crystal	system	functional	remark	initial-state O 1s binding-energy shift (relative to its element's mean in the defect-free film) [eV]	initial-state O 1s binding-energy shift (relative to the same atom without the defect) [eV]
melt-quenched amorphous InGaZnO<sub>4</sub> (quench rate 270 K/ps)	O atom (bonded to 1 In, 1 Ga and 1 Zn; to 2 In and 1 Ga without the defect; 2.22 Å from the defect) at an O vacancy holding one H (charge +1; as H on metal; the missing O was bonded to 1 In and 3 Zn; nearest metals Zn at 1.9 Å, Zn at 2.3 Å, In at 2.6 Å, Zn at 2.9 Å and Ga at 3.2 Å)	DFT (r2SCAN)	not checked against measurements; a learned potential made the glass; includes a lasting rearrangement of the glass; without the cell's charged background, about 0.2 eV higher per unit of positive charge; with the core hole its sign may differ	-0.47	-0.69